First-principles data

Formula; Symmetry; Theory; Remark; Result
Pb2HfOS3; Immm, #71; AM05; -; harmonic average of the effective mass of holes over crystal directions 0.271 mₑ
BaB2GeO6; R-3, #148; TM; doubtful; harmonic average of the effective mass of holes over crystal directions 2.412 mₑ
Y2Se2Te; Immm, #71; GAM; doubtful; harmonic average of the effective mass of holes over crystal directions 0.599 mₑ
Mg2SeTe; R-3m, #166; DFT (PBEsol); -; "harmonic average of the effective mass of holes over crystal directions 0.298 mₑ; isotropic shear modulus μ (Hill approximation) 37.67 GPa; polycrystalline Young's modulus (Hill) 92.54 GPa; elastic stiffness c11 106.1 GPa; elastic stiffness c12 31.35 GPa"
NaLi2AuI4; I-42m, #121; DFT-LDA; -; harmonic average of the effective mass of holes over crystal directions 0.910 mₑ
Na2ScSbTe4; P2/m; revTPSS; -; harmonic average of the effective mass of holes over crystal directions 0.274 mₑ
B5P2AsBiSb; P1, #1; GLLB-SC; -; harmonic average of the effective mass of holes over crystal directions 0.312 mₑ
InGa4P5; R3m, #160; r2SCAN+SOC; -; harmonic average of the effective mass of holes over crystal directions 0.305 mₑ
Ba2Ag2SeTeF2; P4mm, #99; optB88-vdW; -; harmonic average of the effective mass of holes over crystal directions 0.546 mₑ
Ca2Sb2O7; C2/m; r2SCAN meta-GGA; -; harmonic average of the effective mass of holes over crystal directions 2.398 mₑ
BeHg3Te3S; R3m, #160; r2SCAN+SOC; -; "harmonic average of the effective mass of holes over crystal directions 0.162 mₑ; energy of mixing ΔE_mix (reference states: BeHg3Te4 and BeHg3S4, both in space group P-43m) 22.67 meV/atom"
Mg2LaNbO6; I4/m, #87; HLE16; doubtful; harmonic average of the effective mass of holes over crystal directions 1.881 mₑ